Calculated properties

* Ca2Pt3CuGe4 [#115]: r2SCAN meta-GGA density of states at the Fermi level with spin-orbit coupling 0.39 per eV per atom
* La3Bi2Se [#164]: r2SCAN+rVV10 density of states at the Fermi level with spin-orbit coupling 0.37 per eV per atom
* FePd3Sb8 [#148]: r2SCAN meta-GGA density of states at the Fermi level with spin-orbit coupling 0.28 per eV per atom
* Pd6BBi2 [#225]: r2SCAN meta-GGA density of states at the Fermi level with spin-orbit coupling 0.40 per eV per atom
* ZrTaIr2 [#38]: r2SCAN meta-GGA density of states at the Fermi level with spin-orbit coupling 0.57 per eV per atom, E_coh (SOC) 7.26 eV atom⁻¹
* Ta2NbW [#123]: r2SCAN meta-GGA density of states at the Fermi level with spin-orbit coupling 1.06 per eV per atom, E_coh (SOC) 7.28 eV atom⁻¹
* TlEuMnS3 [#11]: r2SCAN meta-GGA density of states at the Fermi level with spin-orbit coupling 0.59 per eV per atom
* Au2Zn2Sn [#127]: r2SCAN meta-GGA density of states at the Fermi level with spin-orbit coupling 0.34 per eV per atom
* Cr5Te4Se4 [#12]: r2SCAN meta-GGA density of states at the Fermi level with spin-orbit coupling 0.32 per eV per atom
* Ba2MnSnSe5 [#36]: r2SCAN+rVV10 density of states at the Fermi level with spin-orbit coupling 0.14 per eV per atom
* WRu3 [#139]: r2SCAN meta-GGA density of states at the Fermi level with spin-orbit coupling 0.78 per eV per atom, E_coh (SOC) 6.46 eV atom⁻¹
* TlH2TeBr8 [#2]: r2SCAN+rVV10 density of states at the Fermi level with spin-orbit coupling 0.34 per eV per atom
* TaV2InC2 [#194]: r2SCAN meta-GGA density of states at the Fermi level with spin-orbit coupling 0.48 per eV per atom
* Ba3SnN [#194]: r2SCAN+rVV10 density of states at the Fermi level with spin-orbit coupling 0.69 per eV per atom
* HfPtSi [#62]: r2SCAN meta-GGA density of states at the Fermi level with spin-orbit coupling 0.07 per eV per atom, E_coh (SOC) 6.43 eV atom⁻¹
* Bi2NiOsO8 [#2]: r2SCAN+U density of states at the Fermi level with spin-orbit coupling 0.02 per eV per atom